DFT results

When the Ca2MgMoO6(10-1) surface (P21/c, no. 14) (outermost layer O, subsurface O) is calculated with r2SCAN, the occupied surface-state energy referenced to the valence band top is 0.61 eV and the average surface stress (f_xx + f_yy)/2 (positive in tension) is 0.1 N/m.
We ran r2SCAN on a learned potential's paths on Mg migration by the vacancy mechanism in MgZn3O4 (Pmn21) (charge: 2, path: the easiest) and found that its migration barrier via the ion's own sites only is 2.81 eV.